DFT results

1. β-Si3N4(10-10) with 4.5 NH2 and 4.5 NH per nm², after adsorbing 6.0 HF per nm², 1.32 nm² cell: r2SCAN+rVV10 mean QTAIM (Bader) atomic charge of added H bonded to 1 N 0.43 e, mean H-N bond distance for added H coordinated to 1 N 1.034 Å